First-principles data

Au₃Cu₂Ga₂ [C2/m]; r2SCAN; reflectance at a wavelength of 450 nm 60 %; reflectance at a wavelength of 550 nm 73 %; reflectance at a wavelength of 633 nm 77 %; reflectance at a wavelength of 650 nm 77 %